{"formula": "hydrogenated amorphous silicon carbonitride (SiCN:H) with 39% H (modelled as Si36N22C28H54)", "case": "reaction Si-CH3 + CH3OH → Si-OCH3 + CH4 of one molecule with one Si-CH3 bond, at one 1.86 Å bond picked for a low product, with the attacked Si bonded to 1 H, 2 N and 1 C, and the leaving C to 3 H and 1 Si at angles of 105°, 107° and 120° to the bond, in the product", "xc": "r2SCAN+rVV10", "remark": "the glass is a bond-switching model", "QTAIM charge of the attacked Si center [e]": 3.02, "q_Bader(O of the molecule) [e]": -1.41}
{"formula": "carbon-doped oxide (SiCOH) with two CH3 for every three Si (amorphous Si27C18O45H54 model)", "case": "reaction Si-CH3 + H2 → Si-H + CH4 of one molecule with one Si-CH3 bond, at one 1.83 Å bond picked for a low transition state, with the attacked Si bonded to 3 O and 1 C, and the leaving C to 3 H and 1 Si at angles of 110°, 111° and 113° to the bond, before the molecule comes", "xc": "r2SCAN+rVV10", "remark": "the glass is a bond-switching model", "QTAIM charge of the attacked Si center [e]": 3.15, "Bader effective charge of the departing C atom [e]": -0.80}